* silver magnesium fluoride AgMgF<sub>5</sub> in P-1, #2, (1 -1 0) slab: r2SCAN meta-GGA surface formation energy 0.3 J/m^2
* platinum sulfide PtS in P4<sub>2</sub>/m, #84, (1 2 0) slab: r2SCAN meta-GGA surface formation energy 1.1 J/m^2
* lanthanum rhodium copper germanide La<sub>2</sub>Rh<sub>3</sub>CuGe<sub>4</sub> in P-4m2, #115, (0 0 1) slab: r2SCAN meta-GGA surface formation energy 1.2 J/m^2
* TiFeCo2 in Fm-3m, (110) surface: r2SCAN meta-GGA surface formation energy 2.5 J/m^2